[r2SCAN] a-In–Ga–Zn–O with cation ratio In:Ga:Zn = 1:1:2, Ga atom (bonded to 4 O; 2.80 Å from the defect) at interstitial H (charge -1; as a hydroxyl; nearest metals Zn at 2.3 Å, Zn at 2.3 Å, Ga at 2.5 Å, Ga at 2.8 Å and In at 3.0 Å) (remark: not checked against measurements; a learned potential made the glass; metals trap two of the electrons, and in HSE06 such forms are almost never as stable as charge +1; without the cell's charged background, about 0.2 eV higher per unit of positive charge; with the core hole its sign may differ): Ga 1s binding energy shift in the initial-state approximation, relative to the Ga mean in the pristine film = -0.01 eV, initial-state Ga 1s core-level shift (CLS) from the same atom's binding energy in the pristine structure = 0.06 eV
[LDA on r2SCAN+rVV10 geometries] a free-standing (001) film of 4 cation layers cut from polar orthorhombic (Pca21) Hf0.5Zr0.5O2, polar axis c, Hf and Zr in alternate planes, bare, faces named by its polarization as cut (remark: not checked against measurements; the film left that phase as it relaxed, and what it became depends on the search): surface excess energy per unit area relative to the parent crystal, averaged over both sides = 1.763 J/m2, energy with respect to the bulk monoclinic (P21/c) phase = 771.5 meV per cation, vacuum level offset ΔE_vac (positive polar face minus negative polar face) = 0.00 eV
[PBEsol (partly with r2SCAN force constants) + T-matrix and Boltzmann transport] 4H-SiC, Ca dopant on a Si site, polytype 4H, cubic (k) Si site, charge state -2, direction-averaged, carrier scattering of phonons omitted (remark: the same calculation in r2SCAN missed its lab check on dopants that give free carriers; the defect's scattering is probably a little low; from a small supercell, whose images affect the defect strongly): concentration of defects at which the phonon thermal conductivity at 300 K falls by 10% = 1.8e+18 cm^-3, concentration of defects at which the phonon thermal conductivity at 300 K falls by 50% = 5.2e+19 cm^-3
[r2SCAN-D4//ωB97X-D3(BJ)] NbS(g) + e⁻ → Nb(g) + S⁻(g) (remark: not checked against measurements): minimum energy thermochemically required for the reaction at 0 K = 3.26 eV
[HSE06 (relaxed in HSE06) + transition-state theory with r2SCAN prefactors] H at an interstitial site in a-Ga2O3, 180-atom model no. 5 (remark: a learned potential made the glass; the activation energy is too high, to judge by measurements): activation energy of diffusion for the defect in the +1 charge state, 100–400 °C = 1.38 eV, log₁₀(D₀ / cm² s⁻¹) for charge state +1, 100–400 °C = -1.3
[rev-vdW-DF2] SiF adsorbed on CoSi(100) exposing both Co and Si atoms: Bader net charge Q_ads = 0.22 e, work function change upon adsorption at one adsorbate per 1.17 nm² = 0.20 eV, upper end of the adsorbate's harmonic vibrational spectrum = 853 1/cm
[r2SCAN] β-Si3N4 in P63/m, No. 176, As dopant on a N site, minimum-energy configuration at every charge state (remark: its two charges lie on unlike sites or axes; not checked against measurements): transition level ε(+2/0) measured from the VBM = 1.00 eV, pressure coefficient of ε(+2/0) − E_V = -8 meV/GPa, d[E_C − ε(+2/0)]/dP = 22 meV/GPa
[r2SCAN-D4/SMD//B3LYP-D4] Si–N bond-breaking reaction between H3PO4 and Si(OH)2F-NHSiH3 (silicon nitride in the cluster approximation) under aqueous conditions, 3 additional explicit water molecules, 1 M etchant, associative mechanism (remark: this method missed its lab check): product-complex free energy at 25 °C, referenced to the free reactants = -38.1 kJ mol⁻¹
[HSE06 at r2SCAN's lattice] wurtzite AlN in P63mc, Be on Al's site next to Mg on Al's site, charge 0, C1 symmetry, atom: the defect's Be, with 3 N as neighbours: Einstein wavenumber ν̃_E in the stiffest direction with the remaining atoms held fixed = 685 1/cm
[CCSD(T)//PBE0-D3(BJ)] gas-phase reaction GeH2(NCMe) → GeH2 + MeCN, NCMe: acetonitrile (remark: not checked against measurements): DH_298 (bond dissociation enthalpy) = 60.4 kJ mol⁻¹
[RPBE ΔSCF on r2SCAN+rVV10 geometries] bare W(110), surface W atom (bonded to H and 10 W, and to C of the adsorbate; level with the adsorbate-free surface's top heavy atom; one of 3 alike) beside reacted AlEt3 (split into C2H5Al (on W) and 2 × C2H5 (on W)), coverage 0.88 per nm² (remark: its lab check passed, but had no case like this; other products may be lower): W 4f7/2 core-level binding energy relative to E_F (calibrated against one experimental peak) = 31.25 eV, XPS chemical shift of W 4f7/2 from the substrate component = -0.14 eV
[CCSD(T)//PBE0-D3(BJ)] gas-phase reaction Ru(CO)4(NH3) → Ru(CO)3(NH3) + CO: DH_298 (bond dissociation enthalpy) = 101.5 kJ mol⁻¹